{"compound": "orthorhombic PbBa3Te4", "space_group": "Pmmm", "method": "r2SCAN+rVV10", "calculated density [g/cm3]": 5.72, "cohesive energy [eV per atom]": 4.15}
{"compound": "tetragonal HgMgSi2As4", "space_group": "I-4", "method": "r²SCAN", "calculated density [g/cm3]": 5.09, "decomposition energy ΔE_d (compound minus competing phases) [meV atom⁻¹]": 17, "cohesive energy [eV per atom]": 3.11}
{"compound": "triclinic CsTaW6SbO26N", "space_group": "P1", "method": "r2SCAN+U", "calculated density [g/cm3]": 5.94, "decomposition energy ΔE_d (compound minus competing phases) [meV atom⁻¹]": 32}
{"compound": "hexagonal CdBaOS", "space_group": "P6_3mc", "method": "r²SCAN", "calculated density [g/cm3]": 5.17, "decomposition energy ΔE_d (compound minus competing phases) [meV atom⁻¹]": -45, "cohesive energy [eV per atom]": 4.12}